Computed values

Si(111):H, reaction GeH3SiH3(g) + H* → SiH3* + GeH4(g) (exchange with a surface group; the molecule's Si atom gives one of its own H atoms to the leaving group, and takes the surface's) at a surface Si atom, 1.15 nm² surface cell; transition-state theory on HSE06-D3(BJ)//r2SCAN+rVV10 with a CCSD(T) cluster correction (remark: not checked against measurements); log10 of the barrier-crossing rate in s⁻¹ per vacant site from the gas phase at 400 °C and 1 Torr -10.9; log10 of the barrier-crossing rate in s⁻¹ per vacant site from the gas phase at 600 °C and 1 Torr -7.8; log10 of the barrier-crossing rate in s⁻¹ per vacant site from the gas phase at 800 °C and 1 Torr -5.8; log10 of the barrier-crossing rate in s⁻¹ per vacant site from the gas phase at 1000 °C and 1 Torr -4.4; log10 of the rate constant (s⁻¹) for reaction from the adsorbed state at 400 °C -2.6; log10 of the rate constant (s⁻¹) for reaction from the adsorbed state at 600 °C 0.8
bromine-passivated Ge(100)-2×1 surface with one bromine atom on each dimer atom, etch step (*Ge)2GeBr2 + HCl(g) → (*Ge)GeBr2Cl + *GeH (HCl breaking the Ge-Ge back bond; once the site has reacted with 1 Br2), 1.28 nm² supercell; transition-state theory on r2SCAN+rVV10 (remark: this method missed its lab check on barriers; includes the strain of a crowded layer; one ligand starts as a bridge to another atom; other bonds change too); log₁₀ of the barrier-crossing rate (s⁻¹ per free site) from the gas phase at 25 °C and 1 Torr -13.3; log₁₀ of the barrier-crossing rate (s⁻¹ per free site) from the gas phase at 250 °C and 1 Torr -6.3; log₁₀ of the barrier-crossing rate (s⁻¹ per free site) from the gas phase at 600 °C and 1 Torr -2.4
(10-10) face of α-quartz SiO₂ carrying 7.6 vicinal silanol groups per nm², etch step (*O)3Si(OH) + HCl(g) → (*O)2SiCl(OH) + *OH (HCl breaking the Si-O back bond), 1.31 nm² supercell; transition-state theory on r2SCAN+rVV10 (remark: this method missed its lab check on barriers); log₁₀ of the barrier-crossing rate (s⁻¹ per free site) from the gas phase at 25 °C and 1 Torr -28.0; log₁₀ of the barrier-crossing rate (s⁻¹ per free site) from the gas phase at 250 °C and 1 Torr -15.0; log₁₀ of the barrier-crossing rate (s⁻¹ per free site) from the gas phase at 600 °C and 1 Torr -8.0; log10 of the rate constant in s⁻¹ for reaction from the adsorbed state at 25 °C -24.3; log10 of the rate constant in s⁻¹ for reaction from the adsorbed state at 250 °C -8.6; log10 of the rate constant in s⁻¹ for reaction from the adsorbed state at 600 °C -0.2